Simulation summary

[r²SCAN-D4//ωB97X-D3(BJ)] gas-phase dissociative electron attachment e⁻ + SiF3(OtBu) → SiF3 + OtBu⁻ (remark: not checked against measurements): thermochemical threshold energy at 0 K = 3.48 eV
[ωB97M-V without VV10//ωB97X-D3(BJ)] gaseous VH, name: vanadium monohydride (remark: not checked against measurements): mean static electronic polarizability = 11.6 Å³
[PBE0-D3(BJ) on r²SCAN+rVV10 geometries] a-SiC:H (42 at.% H, Si₄₀C₄₄H₆₀), one HF molecule, lowest-energy site in one cell, centered 2.22 Å from the nearest atom of the pristine glass, shortest H–H contact 1.45 Å (remark: not checked against measurements; the glass is a bond-switching model): solution energy (from the free gas, negative if bound) = -0.24 eV
[transition-state theory on optB88-vdW//r²SCAN+rVV10] bare copper(111), reaction CoCp2 → C10H9Co* + H* (by C-H scission; CoCp2 = bis(cyclopentadienyl)cobalt) at a full inhibitor layer of butanethiol (bound by BuSH → C4H9S* + ½ H2; 6.1 per nm²), less one molecule per cell,, cell footprint 1.48 nm², gas pressure set to 10 Pa (remark: not checked against measurements; assumes that the H is carried off; with estimated vibrations): log10 of the net rate per site in s⁻¹, ignoring competing reactions (150 °C) = -20.5, log10 of the net rate per site in s⁻¹, ignoring competing reactions (250 °C) = -16.9, log10 of the net rate per site in s⁻¹, ignoring competing reactions (350 °C) = -14.3
[transition-state theory with Eckart tunneling on PW6B95-D3(BJ)//ωB97X-D3(BJ)] reaction AlF₃(g) + SiHCl₃(g) → Al(SiCl₃)F₂(g) + HF(g) (remark: not checked against measurements): log10 of the rate constant in cm³ molecule⁻¹ s⁻¹ (100 °C, high-pressure limit) = -36.5, log10 of the rate constant in cm³ molecule⁻¹ s⁻¹ (200 °C, high-pressure limit) = -31.8, log10 of the rate constant in cm³ molecule⁻¹ s⁻¹ (300 °C, high-pressure limit) = -28.6, log10 of the rate constant in cm³ molecule⁻¹ s⁻¹ (400 °C, high-pressure limit) = -26.4
[RPBE + transition-state theory with r²SCAN vibrations] adsorbed Ru atom on Ru/Si-terminated RuSi(110) (CsCl structure), unreconstructed surface (remark: the same calculation in r2SCAN missed its lab check on pure metals' adatoms; its lowest form is Ru on Si's site plus Si adatom; uses lower magnetic states in which it wasn't relaxed): log10 of the defect's own diffusion coefficient in cm²/s at 300 °C (across [001]) = -13.2, log10 of the surface mass-transport diffusivity δD in cm³/s at 100 °C (across [001], stoichiometric crystal) = -62.4, log10 of the surface mass-transport diffusivity δD in cm³/s at 300 °C (across [001], stoichiometric crystal) = -43.7, log10 of the surface mass-transport diffusivity δD in cm³/s at 400 °C (across [001], stoichiometric crystal) = -38.6
[harmonic transition-state theory on r²SCAN+rVV10//rev-vdW-DF2] surface reaction MoNCl₃(ads) + H(ads) → MoNCl₂(ads) + HCl(ads) on Mo/N-terminated β-Mo₂N(001) (remark: the same calculation in rev-vdW-DF2 missed its lab check on barriers; the program warned about an electronic state; only an estimate, as no saddle converged): log10 of the forward rate constant in s⁻¹ (200 °C, per site at unit coverages) = -12.2, log10 of the forward rate constant in s⁻¹ (300 °C, per site at unit coverages) = -7.7, log10 of the forward rate constant in s⁻¹ (400 °C, per site at unit coverages) = -4.5, log10 of the backward rate constant in s⁻¹ (300 °C, per site at unit coverages) = 11.1
[r2SCAN] polar orthorhombic (Pca21) ZrO2 with La on 3.12% of the cation sites and Ta on 3.12% of the cation sites, stress-free, one quasi-random Zr30LaTaO64 cell, single domain, axis 1 the long one and 3 along the polarization as counted from fluorite (remark: not checked against measurements): elastic constant C44 = 84 GPa, elastic constant C55 = 79 GPa, elastic constant C66 = 116 GPa